We ran HSE06 on a vanadium dopant on a Ti site in anatase (TiO2) (charge 0, spin 1/2, about Cs symmetry, nucleus: O with 1 V at 1.77 Å and 2 Ti at 2.05 to 2.07 Å, 1.77 Å from the atom with the most spin) and found that its net p spin on the atom (in its PAW sphere) is -0.040 electrons.
When Fe_6 on clean RuAl(110) (lowest flat-lying form) is calculated with PBEsol (remark: its magnetic state differs between methods), the shortest Fe-Fe distance within the cluster is 2.29 Å, the shortest distance to a surface Ru atom is 2.32 Å, the net Bader charge on the cluster is -0.13 e, the net Hirshfeld spin moment on the cluster is 11.1 μB and the adhesion energy against the free cluster frozen in this shape (positive if bound) is 16.52 eV.
When dissociation of adsorbed CH2N into HCN* and H* on Al-terminated Ni2Al3(10-11) is calculated with RPBE//rev-vdW-DF2, the activation barrier from the adsorbed reactant is 1.31 eV.
When 4-atom Sb cluster on clean Si(100), p(2×2) asymmetric-dimer reconstruction (lowest flat-lying form) is calculated with r2SCAN+rVV10, the shortest Sb-Sb distance within the cluster is 2.87 Å, the shortest distance to a surface Si atom is 2.59 Å, the net Bader charge on the cluster is 0.01 e, the net Hirshfeld spin moment on the cluster is 0.0 μB and the adhesion energy against the free cluster frozen in this shape (positive if bound) is 8.60 eV.
When the reaction Ni(acac)2(g) + CH3CH(CH3)OH(g) → Ni(s) + 2 Hacac(g) + CH3C(CH3)O(g) (Hacac: acetylacetone (enol), acac: acetylacetonate) is calculated with optB88-vdW//rev-vdW-DF2 (remark: this method missed its lab check, putting depositions too far uphill), the electronic reaction energy is 0.36 eV, the reaction free energy with each gas at 1 bar (200 °C) is -0.75 eV, the reaction free energy with each gas at 1 bar (300 °C) is -0.95 eV and the reaction free energy with each gas at 1 bar (400 °C) is -1.14 eV.
We ran DD-r2SCAN on Re_Mg in MgO (net spin 3 μB at charge +2 and 2 μB at charge +1) and found that its mass-weighted displacement ΔQ between the charge states (+2/+1) is 1.08 amu^½ Å and its largest displacement of an atom between the charge states (+2/+1) is 0.10 Å.
When randomly placed interstitial O atoms in VSi2 (space group P6222) (5.8 per 100 lattice sites, begun with parallel moments) is calculated with r2SCAN on PBEsol geometries (remark: some moments ended antiparallel, which may not be the lowest order; the interstitials may not be on their most stable site; not fully relaxed; this functional tends to overestimate metals' moments), the mean size of an atom's magnetic moment is 0.05 μB and the largest size of an atom's magnetic moment is 0.96 μB.
We ran PBEsol on Nb at the coincidence interface of Ru(0001) with bcc Ta(110) (one solute atom per 0.76 nm², matched at 6:5 surface cells, rotated by 19.5°, Ta strained by 0.2% and -1.8%) (remark: not checked against measurements; an idealized interface, with no sites tried inside the Ta) and found that its segregation energy from a substitutional site in bulk Ru (negative if bound) (most stable site) is -0.19 eV.
When a C atom (bonded to 3 H and C; one of 4 alike) of intact adsorbed Zr(NEtMe)4 on bare, unpassivated NiSi(010) (space group No. 62, Pnma setting, b shortest) (coverage 0.44 per nm²) is calculated with PBEsol ΔSCF on r2SCAN+rVV10 geometries (remark: not checked against measurements; the thin slab distorts; the surface is metastable, as it has a lower form; partly dissociated, with a bond stretched by over 18%), the core-level C 1s binding-energy shift (relative to C bonded to 3 H and C in gaseous Zr(NEtMe)4, after adding the adsorbate-free surface's work function) is -0.77 eV.
When a Si atom (bonded to 4 Cl) of intact adsorbed SiCl4 on a-HfO2 (6.7 F/nm²) (coverage 0.84 per nm²) is calculated with r2SCAN+rVV10 (remark: one small patch, and a learned potential made the glass; the surface is metastable, as it has a lower form; at best metastable, as a reacted form is lower), the shortest bond length Si-Cl is 2.00 Å, the longest bond length Si-Cl is 2.06 Å and the height above the adsorbate-free surface's top heavy atom is 0.1 Å.
When B bound to the P vacancy in MoP (space group P-6m2) (B next to 6 Mo) is calculated with r2SCAN, the shortest B-Mo distance is 2.39 Å and the distance of B from the nearest ideal P site (a vacated one) is 0.00 Å.
When Si–Si bond cleavage by aqueous NH2O⁻ at the (100)-like SiH2-Si edge site of the H-terminated Si10 cage cluster (3 further explicit waters, etchant at 1 mol/L, associative path) is calculated with r2SCAN-D4/SMD//B3LYP-D4 (remark: this method missed its lab check; the change with temperature is unreliable), the log10 of the Eyring rate per bond in s⁻¹ (80 °C, 1 mol/L of etchant) is 3.5.
When AlMe2Cl adsorbed on bare diamond(100), with symmetric dimers (2×1) (coverage 0.99 per nm², intact) is calculated with ωB97M-V//r2SCAN+rVV10 (remark: the same calculation in r2SCAN+rVV10 missed its lab check; partly dissociated, with a bond stretched by over 18%; at best metastable, as a reacted form is lower in r2SCAN+rVV10), the adsorption energy (against half a free [AlMe2Cl]2 molecule) is -0.75 eV.
We ran RPBE on interstitial B at the coincidence interface of B20 CoSi(001) with O-terminated α-quartz SiO2(0001) (one solute atom per 1.54 nm², matched at 8:7 surface cells, rotated by 0°, SiO2 strained by 2.9% and 1.8%) (remark: the same calculation in r2SCAN missed its lab check; an idealized interface, with no sites tried inside the SiO2; the partner has distorted; the host has moments that may be an artifact; the interface was relaxed in a higher electronic state; the conductor would break within itself first; the fracture surfaces are metastable; the bare oxygen-rich face may have a lower form) and found that its Rice-Wang change in the work of separation per solute atom (negative if embrittling) (solute on the CoSi fracture surface) is 0.13 eV.
When Ti_C in beta-SiC (charge +1, 1 unpaired electron, Ti relaxed off the site, like an interstitial beside a vacancy, no free-carrier scattering, 1e20 defects/cm³) is calculated with PBEsol (partly with r2SCAN force constants) + T-matrix and Boltzmann transport (remark: the same calculation in r2SCAN missed its lab check on dopants that give free carriers; the defect's scattering is probably a little low; leaves out scattering by the defect's spin or reorientation; from a small supercell, whose images affect the defect strongly; sensitive to a small gap between the defect's levels), the mean phonon-defect scattering rate (2 THz) is 0.62 ns⁻¹, the mean phonon-defect scattering rate (3 THz) is 4.6 ns⁻¹, the mean phonon-defect scattering rate (4 THz) is 41 ns⁻¹, the mean phonon-defect scattering rate (6 THz) is 230 ns⁻¹, the mean phonon-defect scattering rate (8 THz) is 220 ns⁻¹ and the mean phonon-defect scattering rate (12 THz) is 220 ns⁻¹.
When the aqueous cleavage of the Si-Si bond of SiH(NH2)2-SiH3 (a cluster model of silicon-rich nitride) by water (3 further explicit waters, in pure water, associative path) is calculated with DLPNO-CCSD(T)/CBS//B3LYP-D4 plus ωB97M-V/SMD solvation (remark: this method missed its lab check), the Gibbs energy of the reactant complex relative to the separated reactants (25 °C) is 19.7 kJ/mol, the Gibbs energy of the first transition state relative to the separated reactants (Si-O forms and 2 H transfers, 25 °C) is 85.3 kJ/mol, the Gibbs energy of the first intermediate relative to the separated reactants (adduct, 25 °C) is -2.5 kJ/mol, the Gibbs energy of the second transition state relative to the separated reactants (H transfer, 25 °C) is 31.0 kJ/mol, the Gibbs energy of the second intermediate relative to the separated reactants (adduct, 25 °C) is 10.2 kJ/mol and the Gibbs energy of the third transition state relative to the separated reactants (Si-O forms, 25 °C) is 48.9 kJ/mol.